Simulation summary

- hafnium dodecaboride(001) slab (Fm-3m, #225), 11.0 Å film: r2SCAN+rVV10 electron work function 5.35 eV
- Al3In2PdY3(10-10) slab (P-62m, #189), 6.2 Å film: r2SCAN+SOC electron work function 3.44 eV
- tellurium (Pm-3m, #221), I substitutional (ITe), 1 in 64: r2SCAN substitutional energy 0.02 eV
- Co2Ga4Hf3 (P-6, #174): SevenNet-0 (machine-learned potential) (remark: doubtful: it relaxed to a cell whose proportions differ from the given one's by over 8%) heat of formation -0.54 eV per atom